a learned potential, harmonic, on a structure that the potential relaxed and DFT didn't gives monoclinic WTiO$_5$ (C2) a minimum optical mode frequency at Γ from a machine-learning force field (MLFF, imaginary modes negative) of -42 cm⁻¹, a ML-potential frequency of the top Gamma-point phonon excluding the LO shift of 1032 cm⁻¹, a phonon ω$_{min}$ over cell-doubling q (ML potential, < 0 if imaginary) of -111 cm⁻¹, a frequency of the most unstable phonon mode with a machine-learned interatomic potential (negative, or 0 if all modes are stable) of -111 cm⁻¹ and a maximum phonon frequency (machine-learning potential) of 1088 cm⁻¹.
r2SCAN+U gives orthorhombic VCrAgO$_3$F$_3$ (P2$_1$2$_1$2$_1$) a modulus of rigidity of 23 GPa and a Young modulus of 61 GPa.
HSE06, on the structure from r2SCAN+rVV10 predicts that rhombohedral CrCuSe$_2$ (R3m) has a HSE06 electronic dielectric constant of 10.77.
r2SCAN predicts that tetragonal GaZnOsGe (P4$_2$nm) has a K$_0$ of 139 GPa.
r2SCAN predicts that hexagonal SnCuY (P6$_3$mc) has an atomic volume of 22 Å3/atom.
r2SCAN+rVV10 predicts that tetragonal InAuZn$_2$Te$_4$ (I$\bar{4}$) has a ρ$_{calc}$ of 6.52 g cm⁻³, a decomposition energy (negative if stable) of 33 meV/atom and a cohesive energy of the solid of 2.84 eV per atom.
r2SCAN predicts that monoclinic Al$_4$W (Cm) has a width of the photon-energy range with indefinite permittivity of 0.00 eV, a metric chroma (C*) of 1, a lightness in CIE L*a*b* colour space of 77, a redness (a*) of 0.00, a yellowness (b*) of -1 and a lowest principal plasma energy of 1.34 eV.
HSE06 gives Ba2Te7O16 (C2) a calculated energy band gap of 4.1 eV.
r2SCAN+rVV10 gives CsGaSb₄ (#62) a modulus of rigidity of 17 GPa and a Young modulus of 42 GPa.
r2SCAN gives monoclinic Al$_3$GaTe$_6$ (Pm) an atomic volume of 33 Å3/atom.
r2SCAN+rVV10 predicts that cubic Be$_3$ZnSe$_4$ (P$\bar{4}$3m) (temperature: 300) has a lattice thermal conductivity κ$_L$ in the c direction at room temperature from the phonon BTE with the r2SCAN functional of 28.73 W/m-K.
r2SCAN gives rhombohedral Ga$_4$ZnON$_4$ (R3m) (temperature: 300, grain: 20) a lattice thermal conductivity κ$_L$ in the c direction at room temperature from the phonon BTE with the r2SCAN functional of 47.97 W/m-K.
r2SCANh gives tetragonal Sn$_5$CdRh$_4$NbSc$_4$Li$_5$ (I$\bar{4}$) a calculated energy band gap of 1.3 eV.
r2SCAN+rVV10 predicts that thiospinel CoRh2S4 (Fd-3m) has an atomic volume of 17 Å3/atom.
r2SCAN+U+rVV10 predicts that NiS2O6F2 (P-3) has a K$_0$ of 26 GPa.
In the lab, MnSe (Fm-3m) shows a formation enthalpy of -171.5 kJ/mol (α, 298.15 K). r2SCAN predicts that α-MnSe has a formation energy from the elements of -0.9 eV per atom.
r2SCAN gives Y3Mg4In7Sn4N18 (P3) a modulus of rigidity of 62 GPa and a Young modulus of 160 GPa.
r2SCAN+rVV10 predicts that a cubic CuTe(211) slab (Fm$\bar{3}$m) has an E$_{surf}$ of 0.3 J m⁻².
r2SCAN predicts that CaY3O2N2 (R-3m) has a ρ$_{calc}$ of 5.35 g cm⁻³, a decomposition energy (negative if stable) of 5 meV/atom, a cohesive energy of the solid of 6.32 eV per atom and a total DOS at the Fermi energy of 0.13 per eV per atom.
r2SCAN+rVV10 gives triclinic La$_4$As$_2$O$_4$S$_5$ (P1) a ρ$_{calc}$ of 5.09 g cm⁻³, a decomposition energy (negative if stable) of 31 meV/atom and a cohesive energy of the solid of 5.70 eV per atom.
r2SCAN+rVV10 gives a monoclinic BiPbTe$_2$I(102) slab (P2$_1$/m) an E$_{surf}$ of 0.3 J m⁻².
r2SCAN predicts that tetragonal CuPN$_2$ (I$\bar{4}$2d) has a high-frequency dielectric constant ε$_∞$ (r2SCAN) of 6.07.
r2SCAN predicts that tetragonal BiLaCa$_4$Te$_4$ (I4/m) has a modulus of rigidity of 26 GPa and a Young modulus of 65 GPa.
PBE0 predicts that cubic TaLuRa$_2$O$_6$ (Fm$\bar{3}$m) has an atomic volume of 15 Å3/atom.